At the r²SCAN level, a neutral Cu interstitial in Na3HgF6 (space group R3) (30-atom cell) shows a density of states within about 0.4 eV of the Fermi level of 0.031 states/eV per atom, a spin polarisation near the Fermi level of -22.63 %, a net spin moment of the cell of 2 μB and a largest spin moment on one atom of 1.194 μB.